Computed values

Fr2TlScCl6 in Fm-3m, no. 225 | r2SCAN | r²SCAN energy gap without spin-orbit interaction 3.70 eV
NaAgZrS3 in P21/m | r2SCAN | r²SCAN energy gap without spin-orbit interaction 1.55 eV
C10H16CdN2O4S4 in P-1, no. 2 | r2SCAN | r²SCAN energy gap without spin-orbit interaction 4.57 eV
C12H23BrO3 in P-1, no. 2 | r2SCAN | r²SCAN energy gap without spin-orbit interaction 4.57 eV